Computed values

orthorhombic barium metatitanate, O 1s core level, reference: IrO2, in space group 136 by r2SCAN => binding energy from the valence band top 527.64 eV, binding energy shift -2.36 eV, initial state part of the shift -3.47 eV, screening part of the shift 1.11 eV
kesterite CZGeS, Zn 2p3/2 core level by HSE06 => binding energy from the valence band top 1018.71 eV
GaAlO3 (space group R32), Al 2p3/2 core level by HSE06 => binding energy from the valence band top 70.89 eV
lanthanum monosilicate (La2SiO5) (space group P21/c), La 3d5/2 core level by HSE06 => binding energy from the valence band top 826.98 eV